First-principles data

a mean-field microkinetic model on optB88-vdW//rev-vdW-DF2 (worse than guessing on published processes) run on Ir growth on Ir(111) by thermal ALD with alternating Ir(EtCp)(chd) and (CH3)2NNH2 pulses, doses: 10 Pa for 2 s then 100 Pa for 10 s, with 5 s purges, chd: 1,3-cyclohexadiene (remark: this model missed its lab check; the model has no sink for the precursor's carbon, so any that stays limits growth; no growth of Ir, with solid C favoured; that may be false, as this functional puts deposition too far uphill; not yet steady) finished: net Ir atom uptake per ALD cycle at 100 °C = 0.00 atoms/nm²